DFT results

Formula; Case; Theory; Quadrupole coupling eQVzz/h of ¹¹⁵In [MHz]; Net spin on the atom (in its Voronoi cell) [electrons]
c-In2O3; complex of indium-site germanium and oxygen-site nitrogen, charge +3, spin 1/2, on the In site with 6 O at a mean 2.19 Å, about C1 symmetry, nucleus: In with 6 O at 2.11 to 2.33 Å, 3.19 Å from the atom with the most spin; DD-PBE0 on HSE06 geometries; 234; 0.006